Task: estimate the r2SCAN result for Al3V2 in #12 (remark: without LO-TO splitting).
Answer: maximum zone-center phonon frequency (no LO-TO splitting) 378 1/cm

Task: estimate the HSE06 result for RuMoGe in #187 (remark: without LO-TO splitting).
Answer: maximum zone-center phonon frequency (no LO-TO splitting) 296 1/cm

Q: What does PBEsol give for Zn3Si5 in R-3m (remark: without LO-TO splitting)?
A: The maximum zone-center phonon frequency (no LO-TO splitting) is 311 1/cm.

Q: What does PET-OMat-S (machine-learned potential) give for ordered Mg0.75Hg0.25S in #65 (remark: without LO-TO splitting)?
A: The maximum zone-center phonon frequency (no LO-TO splitting) is 303 1/cm.

Q: What does PBEsol give for RePd2PtO6 in Cmmm (remark: without LO-TO splitting)?
A: The maximum zone-center phonon frequency (no LO-TO splitting) is 619 1/cm.

Q: What does HSE06 give for TiNbRu2 in P4/mmm (remark: without LO-TO splitting)?
A: The maximum zone-center phonon frequency (no LO-TO splitting) is 267 1/cm.

Task: estimate the PBEsol result for Ga6Ir2CeLa in #38 (biaxially strained by +2% in the (001) plane) (remark: without LO-TO splitting).
Answer: maximum zone-center phonon frequency (no LO-TO splitting) 258 1/cm

Q: What does PBEsol give for ordered Sn0.4Si0.4Ge0.2 in #160 ([0001] axis strained uniaxially by -2.4%) (remark: without LO-TO splitting)?
A: The maximum zone-center phonon frequency (no LO-TO splitting) is 398 1/cm.